First-principles data

r2SCAN+rVV10 run on FrSb₂Te₄ in P1̄ finished: mean Bader charge (Fr) = 0.77 e, mean Bader charge (Sb) = 0.57 e, mean Bader charge (Te) = -0.48 e
r²SCAN run on Na₃Tb₂TmS₆ in C2/m finished: mean Bader charge (Na) = 0.87 e, mean Bader charge (Tb) = 1.96 e, mean Bader charge (Tm) = 1.98 e, mean Bader charge (S) = -1.42 e
r²SCAN run on RbRh3S5 in C2/m finished: mean Bader charge (Rb) = 0.82 e, mean Bader charge (Rh) = 0.61 e, mean Bader charge (S) = -0.53 e
r²SCAN run on CaPtAl₃ in Pnma finished: mean Bader charge (Ca) = 1.33 e, mean Bader charge (Pt) = -4.38 e, mean Bader charge (Al) = 1.02 e
r2SCAN+U run on Cd2FePuO6 in R-3 finished: mean Bader charge (Cd) = 1.30 e, mean Bader charge (Fe) = 1.98 e, mean Bader charge (Pu) = 2.59 e, mean Bader charge (O) = -1.20 e
r²SCAN run on ordered NaSe₀.₅S₀.₅ in P6̄m2 finished: mean Bader charge (Na) = 0.86 e, mean Bader charge (Se) = -0.85 e, mean Bader charge (S) = -0.86 e
r²SCAN run on Sc₂Rh₅InSi₂ in P4/mbm finished: mean Bader charge (Sc) = 1.69 e, mean Bader charge (Rh) = -1.06 e, mean Bader charge (In) = 0.48 e, mean Bader charge (Si) = 0.71 e
r2SCAN+rVV10 run on Na₃MnTi₂Te₆ in C2/m finished: mean Bader charge (Na) = 0.84 e, mean Bader charge (Mn) = 1.02 e, mean Bader charge (Ti) = 1.52 e, mean Bader charge (Te) = -1.10 e
r²SCAN run on La3IrSn3 in C2/m finished: mean Bader charge (La) = 1.38 e, mean Bader charge (Ir) = -1.65 e, mean Bader charge (Sn) = -0.83 e
r2SCAN+rVV10 run on K3AgU2S6 in C2/m finished: mean Bader charge (K) = 0.80 e, mean Bader charge (Ag) = 0.49 e, mean Bader charge (U) = 2.10 e, mean Bader charge (S) = -1.18 e
r2SCAN+rVV10 run on CaNTe in P2₁/c finished: mean Bader charge (Ca) = 1.49 e, mean Bader charge (N) = -0.07 e, mean Bader charge (Te) = -1.42 e
r²SCAN run on LuAlB4 in Cmmm finished: mean Bader charge (Lu) = 1.70 e, mean Bader charge (Al) = 2.23 e, mean Bader charge (B) = -0.98 e
r2SCAN+rVV10 run on Fr₂RbAlCl₆ in Fm3̄m finished: mean Bader charge (Fr) = 0.89 e, mean Bader charge (Rb) = 0.85 e, mean Bader charge (Al) = 2.48 e, mean Bader charge (Cl) = -0.85 e
r2SCAN+rVV10 run on Ba₆Sb₂AsI₃ in C2/m finished: mean Bader charge (Ba) = 1.35 e, mean Bader charge (Sb) = -1.85 e, mean Bader charge (As) = -1.89 e, mean Bader charge (I) = -0.84 e
r2SCAN+rVV10 run on BaCa₂As₂ in P3̄m1 finished: mean Bader charge (Ba) = 1.35 e, mean Bader charge (Ca) = 1.39 e, mean Bader charge (As) = -2.06 e
r²SCAN run on PdCu₂ in C2/m finished: mean Bader charge (Pd) = -0.34 e, mean Bader charge (Cu) = 0.17 e
r2SCAN+U run on Sr₃Co₂NbO₉ in C2 finished: mean Bader charge (Sr) = 1.64 e, mean Bader charge (Co) = 1.75 e, mean Bader charge (Nb) = 2.81 e, mean Bader charge (O) = -1.25 e
r²SCAN run on Ti2Cu3Al3 in Pmmm finished: mean Bader charge (Ti) = 1.14 e, mean Bader charge (Cu) = -0.97 e, mean Bader charge (Al) = 0.21 e
r²SCAN run on C14 Laves phase TaFe₂ finished: mean Bader charge (Ta) = 0.82 e, mean Bader charge (Fe) = -0.41 e
r²SCAN run on ordered CuIn₀.₅Ga₁.₅ in P4̄m2 finished: mean Bader charge (Cu) = -0.47 e, mean Bader charge (In) = 0.38 e, mean Bader charge (Ga) = 0.19 e
r²SCAN run on CaSn(PO₄)₂ in P3̄ finished: mean Bader charge (Ca) = 1.72 e, mean Bader charge (Sn) = 2.74 e, mean Bader charge (P) = 3.89 e, mean Bader charge (O) = -1.53 e
r²SCAN run on EuCd₂ in Imma finished: mean Bader charge (Eu) = 1.24 e, mean Bader charge (Cd) = -0.62 e
r²SCAN run on Na₃MnZr₂Se₆ in C2/m finished: mean Bader charge (Na) = 0.86 e, mean Bader charge (Mn) = 1.18 e, mean Bader charge (Zr) = 1.98 e, mean Bader charge (Se) = -1.29 e
r²SCAN run on V₆CuAl₅ in Immm finished: mean Bader charge (V) = 0.29 e, mean Bader charge (Cu) = -1.44 e, mean Bader charge (Al) = -0.06 e